Computed values

1. (010)-oriented NiYb surface (space group Pnma), 5.8-Å-thick slab: HISS+SOC (remark: doubtful: the gap is so narrow that the bands may be crossed or inverted) calculated lowest direct bandgap 0.250 eV